First-principles data

formula & space group & system & theory & median mean free path of heat carriers [nm] & median vg (heat carriers) [km/s] & median phonon scattering time for heat-carrying modes [ps] \\
\hline
SnSi2O6 & C2/c & 600 K & DFT (r2SCAN) & 27 & 3.5 & 7.2 \\
ScVO4 & Cmcm & at 300 K & DFT (r2SCAN) & 31 & 3.4 & 8.5 \\
thallium manganese fluoride (TlMnF4) & C2/c & 300 K & r2SCAN+U & 1.2 & 1.4 & 0.86 \\
strontium cadmium arsenide (Sr2CdAs2) & Cmc2_1 & 300 K & r2SCAN+rVV10 & 32 & 2.0 & 13 \\